DFT results

## AlAs/AlSb0.125As0.875, coherently strained to (001)-oriented GaAs
HSE06+SOC results
conduction band discontinuity ΔEc (positive if higher in the second layer): -0.0469 eV
valence band discontinuity ΔEv (positive if higher in the first layer): -0.301 eV
theoretical bandgap of the first layer: 1.97 eV
theoretical bandgap of the second layer: 1.62 eV